Computed values

Within HSE06, Na4Lu4SeS7 (R3m) is found to have a mixing energy relative to NaLuSe2 and NaLuS2 in the R-3m structure of 3.607 meV per atom.